| Compound | Space group | System | Theory | Result |
|---|---|---|---|---|
| CaIrGa₃ | No. 107 | - | HSE06 hybrid DFT | density of states within about 0.4 eV of the Fermi energy 0.391 states/eV per atom |
| Ca₃Ag₂Al₇ | No. 166 | - | HSE06 hybrid DFT | density of states within about 0.4 eV of the Fermi energy 0.304 states/eV per atom |
| In₅Se₆ | No. 12 | Cl_Se defect (site 2 of 2), 16.7% Cl doping | HISS | density of states within about 0.4 eV of the Fermi energy 0.002 states/eV per atom |
| Ca₃Cu₂Mn₂As₄ | No. 164 | Zn_As defect (3-fold site), 1 in every 12 substituted | r2SCAN meta-GGA | density of states within about 0.4 eV of the Fermi energy 0.184 states/eV per atom; spin polarization around the Fermi energy 10.57 %; max. atomic spin moment ms 4.170 μB |